{"formula": "Bi2TeS2", "sg": "R-3m, rhombohedral", "xc": "DFT (r2SCAN)", "bulk modulus B_0 [GPa]": 22}
{"formula": "RbErMgBr6", "sg": "P312", "xc": "r2SCAN+rVV10", "bulk modulus B_0 [GPa]": 11}
{"formula": "MgTeS3", "sg": "R3c, rhombohedral", "xc": "r2SCAN+rVV10", "bulk modulus B_0 [GPa]": 53}
{"formula": "germanium disulphide", "sg": "P-4m2, tetragonal", "xc": "DFT (r2SCAN)", "bulk modulus B_0 [GPa]": 23, "experiment": "GeS2 (amorphous): bulk modulus 13.5 GPa"}